Simulation summary

crystal & symmetry & case & method & remark & ΔE$_{sub}$ [eV] \\
\hline
Li2Mg3As2S & P4/mmm & Ge substituting for As, 1 in 8 & PBE & - & 1.47 \\
FePd6Au & P4/mmm & Zn substituting for Au, 1 in 4 & PET-OMat-S (machine-learned potential) & - & -0.95 \\
B2 MgAu & - & palladium atom occupying a gold lattice site, substitution level 1/16 & MS2 & doubtful: it includes the strain energy of another functional's geometry & -0.28 \\
rhodium ditelluride & Pa-3 & arsenic atom occupying a tellurium lattice site, substitution level 1/16 & PET-OMAD-S (machine-learned potential) & - & -0.17 \\
ordered MgS$_{0.75}$Te$_{0.25}$ & P3m1 & iodine atom occupying a tellurium lattice site, substitution level 1/4 & SevenNet-l3i5 (machine-learned potential) & - & -0.32 \\
rutile-type silicon(IV) oxide & - & silver atom occupying a silicon lattice site, substitution level 1/8 & PBE & doubtful: it includes the strain energy of another functional's geometry & 10.52 \\
zinc germanium diphosphide & P-4m2 & silicon atom occupying a phosphorus lattice site, substitution level 1/16 & r2SCAN & doubtful: it includes the strain energy of another functional's geometry & 1.48 \\
In$_{2}$GaAlSb$_{4}$ & Pmm2 & silicon atom occupying a gallium lattice site, substitution level 1/4 & PBEsol & doubtful & 1.02 \\
TaMoSe$_{4}$ & P-6m2 & bismuth atom occupying a molybdenum lattice site, substitution level 1/4 & rev-vdW-DF2 & - & 4.21 \\
theta-CuGa$_{2}$ & - & platinum atom occupying a copper lattice site, substitution level 1/8 & PBE & doubtful: it includes the strain energy of another functional's geometry & -1.22 \\
ordered Ga$_{0.5}$Al$_{0.5}$N & P1 & carbon atom occupying a nitrogen lattice site (site 3 of 6), substitution level 1/12 & WC & doubtful: it includes the strain energy of another functional's geometry & 5.00 \\
ordered Ge$_{0.5}$Si$_{0.5}$O$_{2}$ & Cmmm & boron atom occupying a silicon lattice site, substitution level 1/4 & PBE & doubtful & 4.79 \\
chalcopyrite MgSnAs2 & I-42d & Al substituting for Sn, 1 in 8 & MACE-MPA-0 (machine-learned potential) & - & -0.66 \\
In$_{2}$Ga$_{2}$Se$_{3}$Te & P3m1 & iodine atom occupying a selenium lattice site (site 3 of 3), substitution level 1/12 & PBE+D3 & doubtful: it includes the strain energy of another functional's geometry & 0.75 \\
SrAlSi & P-6m2 & gallium atom occupying a silicon lattice site, substitution level 1/8 & PET-OMat-S (machine-learned potential) & - & -0.06 \\
La3Si2 & P4/mbm & Ge substituting for Si, 1 in 12 & PET-OMAD-S (machine-learned potential) & - & -0.29 \\
2H-moly disulfide & - & phosphorus atom occupying a sulfur lattice site, (0001)-oriented, in-plane biaxial strain of +1%, 1 of 16 sites doped & PBE+D3(BJ) & - & 1.70 \\
ordered HfSe$_{1.5}$Te$_{0.5}$ & P3m1 & iodine atom occupying a selenium lattice site (site 2 of 3), substitution level 1/12 & PET-OMat-S (machine-learned potential) & doubtful: it includes the strain energy of another functional's geometry & 0.59 \\
SnPtSSe$_{3}$ & P3m1 & bismuth atom occupying a sulfur lattice site, substitution level 1/4 & vdW-DF-C09 & doubtful: it includes the strain energy of another functional's geometry & 1.47 \\
SnSSe & P-3m1 & arsenic atom occupying a selenium lattice site, substitution level 1/8 & PBE+D3 & doubtful: it includes the strain energy of another functional's geometry & 1.55 \\
HfMoC & P3m1 & Mn substituting for Hf, 1 in 9 & PBE & - & 1.48 \\
TiSSe & - & phosphorus atom occupying a sulfur lattice site in a sheet, substitution level 1/12 & PET-OMat-S (machine-learned potential) & - & 1.77 \\
Al4PAs3 & Amm2 & Hg substituting for Al (next to 2 As and 2 P), 1 in 32 & PBEsol & - & 1.93 \\
Ta$_{3}$Ru$_{5}$B$_{2}$ & P4/mbm & hafnium atom occupying a tantalum lattice site (8-fold site), substitution level 1/12 & PBE & - & -0.29 \\